Computed values

crystal	space group	method	result
Ag1 Pt4 Zn3	I4/mmm	LDA	density of electronic states g(E) within roughly 0.2 eV on either side of the Fermi level 0.273 states/eV per atom
LiPtNiGa	F-43m	HSE06	density of electronic states g(E) within roughly 0.2 eV on either side of the Fermi level 0.322 states/eV per atom; average electron speed at the Fermi level 8.668 10⁵ m/s